Computed values

Task: estimate the DD-r2SCAN result for a substitutional B atom neighboring a substitutional N atom in diamond cubic Si [Fd-3m] (in its lowest form at each charge).
Answer: P_min (q = 0), lowest principal value of the elastic dipole tensor Pij (P > 0 for expansion) -24.9 eV, second-largest principal component of the elastic dipole tensor for charge state 0 (positive if the defect expands the lattice) -24.9 eV and P1 in the 0 charge state (elastic dipole principal values ordered P1 ≥ P2 ≥ P3, positive for dilatation of the crystal) -4.5 eV

Task: estimate the r2SCAN ΔSCF on r2SCAN+rVV10 geometries result for a surface O atom (bonded to H and Si, and to Hf of the adsorbate; 0.1 Å below the adsorbate-free surface's top heavy atom) beside the adsorbed product of the step O-Hf(NEtMe)3* + H → O-Hf(NEtMe)2* + HNEtMe (earlier: Hf(NEtMe)4 binds at O-H and loses NEtMe as HNEtMe) on silanol-terminated SiO₂ (α-cristobalite, (101) face) with 4.9 single ≡Si–OH sites per nm² (coverage 0.61 per nm²) (remark: its lab check passed, but had no case like this; the product may have lower forms).
Answer: initial-state component of the O 1s binding energy shift with respect to the substrate line 1.17 eV

Task: estimate the DFT-HSE06 result for interstitial H near the interface of amorphous ZrO2 on amorphous Al2O3 (3.3 Å into the amorphous ZrO2 from interface 1, bonded to 1 O at charge +1, bonded to 2 Zr at charge -1) (remark: one site in one model; a metastable level; this method missed its lab check).
Answer: Et − Ev (0/-1), a-ZrO₂ 1.94 eV, trap level (0/-1) below EC of a-ZrO₂ 3.12 eV, Et − Ev (0/-1), a-Al₂O₃ 1.98 eV and trap level (0/-1) below EC of a-Al₂O₃ 3.46 eV

Q: What does r2SCAN on HSE06 geometries give for Mn on Si's site in 4H-SiC [P63mc] (4H polytype, charge +1, spin 1, on the hexagonal site of Si, about C3v symmetry, nucleus: C with 3 Si at 1.90 Å and 1 Mn at 1.92 Å, 1.92 Å from the atom with the most spin, mean of 4 alike) (remark: may be spin-contaminated; in a test radical the isotropic part was over 25% off the all-electron value)?
A: The isotropic HFCC for ¹³C is -19.8 MHz and the dipolar part of the ¹³C hyperfine interaction, (A∥ − A_iso)/2 is -3.14 MHz.

Task: estimate the ωB97M-V//r2SCAN+rVV10 result for N₂O adsorbed on hydroxylated wurtzite ZnO(10-10), with 3.0 terminal OH, 3.0 bridging OH and 3.0 H₂O per nm² (coverage 0.75 per nm², intact) (remark: not checked against measurements).
Answer: Ead (negative values indicate attraction to the surface) -0.33 eV

Q: What does LAK on r2SCAN geometries give for a Zn atom (bonded to 4 O at 1.95 to 2.08 Å) in amorphous InGaZnO₄ with a low mass density of 5.24 g cm⁻³ (defect-free, quenched sample 7) (remark: such values missed their lab check; a learned potential made the glass)?
A: The electric quadrupole interaction constant C_Q(⁶⁷Zn) is 15.1 MHz.

Q: What does detailed balance with unit sticking on r2SCAN+rVV10//rev-vdW-DF2 give for CH₃Cl adsorbed on NiSi(111) exposing both Ni and Si atoms (remark: the same calculation in rev-vdW-DF2 missed its lab check on binding energies)?
A: The log10(k_des/s⁻¹) at 200 °C is 10.4, the log10(k_des/s⁻¹) at 300 °C is 11.1 and the log10(k_des/s⁻¹) at 400 °C is 11.5.

Q: What does DFT-PBEsol give for Mn impurity at the hcp Ru (10-13)[1-210] symmetric tilt GB (substituting for Ru, 4.5 solute atoms per nm²)?
A: The moment on the Mn solute atom is 2.17 Bohr magnetons.

Q: What does rev-vdW-DF2 give for SiF₂I(ads) → SiFI(ads) + F(ads) on hexagonal MoSi₂(10-11) (Si termination) (remark: not checked against measurements; the surface itself rearranges)?
A: The reaction energy for separately adsorbed reactants and products is -0.02 eV.

Q: What does DFT-PBEsol give for WSi2 [I4/mmm] (C11b structure, in uniaxial strain normal to (110), lateral lattice held) (remark: past the first instability in r2SCAN)?
A: The σ_true at 12% tensile strain is 36.3 GPa, the σ_true at 15% tensile strain is 39.9 GPa, the σ_true at 18% tensile strain is 42.2 GPa, the σ_true at 21% tensile strain is 43.3 GPa, the σ_true at 24% tensile strain is 43.4 GPa and the σ_true at 27% tensile strain is 42.8 GPa.

Q: What does rev-vdW-DF2 give for the decomposition of adsorbed Al(CH₃CH(CH₂)CH₃)(Me-amd) to adsorbed Al(Me-amd) and adsorbed CH₃CH(CH₂)CH₃ on the Al/Co-terminated (110) surface of CoAl (Me-amd: N,N'-dimethylacetamidinate)?
A: The transition-state Al–C bond length for the bond being broken is 3.31 Å, the magnitude of the TS imaginary frequency with the slab atoms held fixed is 49 cm-1, the Bader charge on the adsorbate in the transition state (net) is 0.49 e and the zero-point energy contribution to the forward activation barrier is -0.08 eV.

Q: What does r2SCAN with semicore states give for an In atom (bonded to 6 O at 2.04 to 2.41 Å) (the higher in coupling of 2 such) in amorphous 5:1:3 indium-gallium-zinc oxide (defect-free, quenched sample 4) (remark: such values missed their lab check, which had only other elements; a learned potential made the glass)?
A: The ¹¹⁵In quadrupolar coupling constant C_Q is 187 MHz.